Calculated properties

We ran r2SCAN+rVV10 on the removal of one surface atom as SiH(g) on initially bare Si(111), with adatoms and rest atoms (2×2), after adsorbing 3.9 H per nm² (1.53 nm² cell) (remark: not checked against measurements; an upper bound) and found that its removal energy of the most easily removed site found, with surface species providing any ligands is 4.81 eV.

We ran PBE0-D4//rev-vdW-DF2 on solid Fe(C5H4Me)2 (molecular crystal, space group P21/c, 4 formula units per primitive cell) (remark: the same calculation in rev-vdW-DF2 missed its lab check on differences between like compounds) and found that its sublimation energy excluding zero-point and thermal contributions is 81.8 kJ/mol, its heat of sublimation at 298 K (approximated as static energy − 2RT) is 76.9 kJ/mol and its D4 dispersion contribution to the static sublimation energy is 87.8 kJ/mol.